Crystal & Symmetry & System & Functional & Remark & Result \\
\hline
ordered GaSe$_{0.5}$S$_{0.5}$ & P2/m, no. 10 & - & PBEsol & - & polycrystalline shear wave velocity 2.263 km s⁻¹; Debye temperature from elastic wave velocities 268.4 K \\
Ag2InGaSe4 & I-4 & - & r2SCAN & - & elastic stiffness constant C$_{11}$ 48.09 GPa; elastic stiffness constant C$_{12}$ 39.26 GPa; elastic stiffness constant C$_{13}$ 10.94 GPa; elastic stiffness constant C$_{33}$ 22.30 GPa; elastic stiffness constant C$_{44}$ -3.04 GPa \\
Fe3Co4Sn2 & P-3m1 & on the lattice of Fe3Co4Ge2 & HISS & - & density of electronic states g(E) within roughly 0.2 eV on either side of the Fermi level 0.248 states/eV per atom; spin polarisation in the vicinity of the Fermi level -21.28 %; maximum atom-resolved spin moment 3.300 μB \\
Ag$_{2}$HgSnSTe$_{3}$ & Cm, no. 8 & - & GW (G₀W₀@r2SCAN) & doubtful & theoretical minimum direct band gap 0.256 eV \\
BeCu$_{4}$S$_{5}$ (beryllium copper sulfide) & R3m, no. 160 & - & PET-OMat-S (machine-learned potential) & - & frequency of the lowest Γ-point optical mode (negative values denote imaginary frequencies) 45.20 cm-1 \\
CoIn$_{2}$ intermetallic & Fm$\bar{3}$m, no. 225 & on the lattice of PdIn2 & OFR2 & - & density of electronic states g(E) within roughly 0.2 eV on either side of the Fermi level 0.894 states/eV per atom; average Fermi velocity 4.693 10⁵ m/s; spin polarisation in the vicinity of the Fermi level -5.29 %; maximum atom-resolved spin moment 0.124 μB \\
CrIBr$_{2}$ & C2, no. 5 & spins alternating (001) planes & r2SCAN+rVV10 & - & maximum atom-resolved spin moment 3.008 μB; energy referenced to the state obtained from a ferromagnetic (FM) initial guess 0.65 meV per Cr atom \\
V$_{2}$Au$_{3}$Zn intermetallic & P4/mmm, no. 123 & - & PET-OMat-S (machine-learned potential) & not the ground state & elastic stiffness constant C$_{44}$ 66.71 GPa; VRH Poisson's ratio 0.345; speed of sound (longitudinal, polycrystalline) 3.739 km s⁻¹; polycrystalline shear wave velocity 1.820 km s⁻¹; Debye temperature from elastic wave velocities 241.6 K \\